Computed values

## TiTa4Mo5 (P4/mmm), (101) surface, 9.4 Å film
optPBE-vdW results
electron work function: 4.11 eV

## β-CuI (P-3m1, No. 164), atomically thin sheet, layer number N = 1
v2-sregTM results
E_vac − E_CBM: 2.58 eV
experimental value: CuI (F-43m): electron affinity 3 eV

## BaLa4 intermetallic (I4/mmm, No. 139), (101) surface plane, 7.3 Å thick film
r²SCAN results
electron work function: 2.66 eV

## TaIr intermetallic (I4_1/amd, No. 141), (100) surface plane, 9.7 Å thick film
mBEEF results
mean density of states in a window of roughly ±0.2 eV centred on E_F: 0.772 states/eV per atom

## ScSbSe2Te (P1, No. 1), Pb atom occupying a Sb lattice site (next to 6 Se), on 1 of 6 sublattice sites
r²SCAN+D3(BJ) results
calculated widest gap in the density of states around E_F: 0.414 eV
calculated occupied-unoccupied gap: 0.000 eV

## Ni6AuZn5 intermetallic (P2/m, No. 10), (001) surface plane, 6.2 Å thick film
vdW-DF-cx results
remark: doubtful: it includes the strain energy of another functional's geometry
surface energy: 2.29 J m⁻²

## GaSb (I-4m2), (100) surface, 13.6 Å film
GGA-PBEsol results
calculated VBM–CBM gap: 0.00 eV
experimental value: bulk GaSb (ZnS type, F-43m): band gap 0.7 eV (298 K)

## titanium sulfide TiS (P6_3/mmc, No. 194)
HSE results
mean density of states in a window of roughly ±0.4 eV centred on E_F: 0.412 states/eV per atom